DFT results

* rock salt HfC (110), 11.5 Å thick layer: DFT-PBE E_vac − EF 3.7 eV [experiment: HfC (Fm-3m): work function 3.47 eV (298 K)]
* SnGeS2, Al substituting for Sn in a sheet, 12.5% Al: DFT (LDA) (remark: doubtful) E_vac − EF 4.2 eV